DFT results

- Zr3Sn/a-HfSiO4 stack: r2SCAN with HSE06 band edges (remark: a learned potential made the glass; doubtful) hole barrier 4.75 eV
- a-BeZrO3/4H-SiC interface: r2SCAN with hybrid band edges (remark: a learned potential made the glass) hole barrier 2.18 eV